r²SCAN+rVV10 gives Y$_3$Te$_4$ [C2/m] a real part ε$_1$ of the complex permittivity for 633 nm light of 7.6 and an imaginary part of the dielectric function at 633 nm of 1.1.
DFT-r2SCAN gives Au$_4$Ti [Immm] a real part ε$_1$ of the complex permittivity for 633 nm light of 6.0 and an imaginary part of the dielectric function at 633 nm of 24.
DFT-r2SCAN predicts that Al$_2$Au$_4$Ca$_3$ [C2/m] has a real part ε$_1$ of the complex permittivity for 633 nm light of -7.2 and an imaginary part of the dielectric function at 633 nm of 13.
DFT-r2SCAN predicts that Be$_{13}$Ho [Fm-3c] has a real part ε$_1$ of the complex permittivity for 633 nm light of 3.7 and an imaginary part of the dielectric function at 633 nm of 17.
DFT-r2SCAN gives Cu$_4$Ca$_2$GeSb$_3$ [P-4m2] a real part ε$_1$ of the complex permittivity for 633 nm light of 7.2 and an imaginary part of the dielectric function at 633 nm of 11.
DFT-r2SCAN gives Y5Sn3Ge [P63/mcm] a real part ε$_1$ of the complex permittivity for 633 nm light of 5.9 and an imaginary part of the dielectric function at 633 nm of 20.
r²SCAN+rVV10 predicts that SnIn$_2$SbTe$_4$ [P2/m] has a real part ε$_1$ of the complex permittivity for 633 nm light of -11 and an imaginary part of the dielectric function at 633 nm of 40.
r²SCAN+rVV10 gives Ba6Sn2NS [Fm-3m] a real part ε$_1$ of the complex permittivity for 633 nm light of 9.1 and an imaginary part of the dielectric function at 633 nm of 7.8.
DFT-r2SCAN gives Al$_7$Ga$_2$Mo$_2$ [C2/m] a real part ε$_1$ of the complex permittivity for 633 nm light of 13 and an imaginary part of the dielectric function at 633 nm of 19.
DFT-r2SCAN gives Ca2MgNi3As4 [P-4m2] a real part ε$_1$ of the complex permittivity for 633 nm light of 0.45 and an imaginary part of the dielectric function at 633 nm of 4.6.
DFT-r2SCAN gives AlTiHf$_2$C [P4/mmm] a real part ε$_1$ of the complex permittivity for 633 nm light of 14 and an imaginary part of the dielectric function at 633 nm of 15.
DFT-r2SCAN gives Sc3Au4Si4 [Immm] a real part ε$_1$ of the complex permittivity for 633 nm light of 7.3 and an imaginary part of the dielectric function at 633 nm of 23.
r²SCAN+rVV10 predicts that Bi$_5$La$_4$Ca [Immm] has a real part ε$_1$ of the complex permittivity for 633 nm light of 6.4 and an imaginary part of the dielectric function at 633 nm of 8.1.
DFT-r2SCAN predicts that In$_3$CuLa$_3$Ge$_2$ [P-62m] has a real part ε$_1$ of the complex permittivity for 633 nm light of 2.3 and an imaginary part of the dielectric function at 633 nm of 28.
DFT-r2SCAN predicts that BaMgCuGe2 [I-4m2] has a real part ε$_1$ of the complex permittivity for 633 nm light of 3.5 and an imaginary part of the dielectric function at 633 nm of 14.
DFT-r2SCAN gives Ti5NbRh4 [P4/mmm] a real part ε$_1$ of the complex permittivity for 633 nm light of 1.0 and an imaginary part of the dielectric function at 633 nm of 17.
DFT-r2SCAN predicts that BiZr$_6$Sb [Pm-3] has a real part ε$_1$ of the complex permittivity for 633 nm light of -2.4 and an imaginary part of the dielectric function at 633 nm of 21.
r²SCAN+rVV10 gives Bi$_3$Te$_2$S [P-3m1] a real part ε$_1$ of the complex permittivity for 633 nm light of 27 and an imaginary part of the dielectric function at 633 nm of 22.
DFT-r2SCAN gives GaInIr [Pnma] a real part ε$_1$ of the complex permittivity for 633 nm light of 0.39 and an imaginary part of the dielectric function at 633 nm of 17.
DFT-r2SCAN predicts that Ca2AgIn5 [I4/mmm] has a real part ε$_1$ of the complex permittivity for 633 nm light of -24 and an imaginary part of the dielectric function at 633 nm of 16.
DFT-r2SCAN predicts that ordered YGaGe$_{0.5}$Si$_{0.5}$ [Amm2] has a real part ε$_1$ of the complex permittivity for 633 nm light of 1.9 and an imaginary part of the dielectric function at 633 nm of 28.
DFT-r2SCAN predicts that Au$_3$Ca$_2$Sr$_2$ [R-3m] has a real part ε$_1$ of the complex permittivity for 633 nm light of -9.0 and an imaginary part of the dielectric function at 633 nm of 4.9.
DFT-r2SCAN gives ZnPd$_2$Y$_6$ [Immm] a real part ε$_1$ of the complex permittivity for 633 nm light of -3.5 and an imaginary part of the dielectric function at 633 nm of 19.
DFT-r2SCAN predicts that CuIr$_2$B$_2$ [I4/mmm] has a real part ε$_1$ of the complex permittivity for 633 nm light of 15 and an imaginary part of the dielectric function at 633 nm of 21.
DFT-r2SCAN gives In$_6$Ir [P4/mmm] a real part ε$_1$ of the complex permittivity for 633 nm light of -23 and an imaginary part of the dielectric function at 633 nm of 25.
DFT-r2SCAN predicts that Zn$_6$Au$_5$Rh [Immm] has a real part ε$_1$ of the complex permittivity for 633 nm light of -12 and an imaginary part of the dielectric function at 633 nm of 9.5.
DFT-r2SCAN predicts that SnGa$_3$Zn$_4$Ba$_2$ [P-4m2] has a real part ε$_1$ of the complex permittivity for 633 nm light of -0.34 and an imaginary part of the dielectric function at 633 nm of 18.
DFT-r2SCAN gives Sn$_2$Co$_2$Hf$_7$ [Imm2] a real part ε$_1$ of the complex permittivity for 633 nm light of 2.0 and an imaginary part of the dielectric function at 633 nm of 19.
DFT-r2SCAN predicts that InZnHf [P-6m2] has a real part ε$_1$ of the complex permittivity for 633 nm light of 5.6 and an imaginary part of the dielectric function at 633 nm of 18.
DFT-r2SCAN gives Hf2ZrInN [P4/mmm] a real part ε$_1$ of the complex permittivity for 633 nm light of 9.4 and an imaginary part of the dielectric function at 633 nm of 13.
DFT-r2SCAN predicts that TaNb2In [P4/mmm] has a real part ε$_1$ of the complex permittivity for 633 nm light of 3.9 and an imaginary part of the dielectric function at 633 nm of 25.
DFT-r2SCAN gives Sn$_3$Ir$_2$Zr$_3$ [P-62m] a real part ε$_1$ of the complex permittivity for 633 nm light of 0.82 and an imaginary part of the dielectric function at 633 nm of 21.